Computed values

According to G₀W₀@r²SCAN, brownmillerite Sr2In2O5 in Ima2 (start: r²SCAN) has a min. E_g^dir (G0W0, r2SCAN start) of 2.91 eV and an E_g,dir − E_g (G0W0 on r2SCAN) of 0.00 eV.